Computed values

Si$_4$CGe$_3$ [P$\bar{4}$m2, No. 115], phosphorus at the germanium position (site 1 of 2), sublattice concentration 1/12 by DFT (r2SCAN) => substitution energy -0.36 eV
Ti$_5$NbC$_3$N$_3$ [P3m1, No. 156], phosphorus at the nitrogen position (site 3 of 3), sublattice concentration 1/12 by BEEF-vdW (remark: doubtful: it includes the strain energy of another functional's geometry) => substitution energy 3.07 eV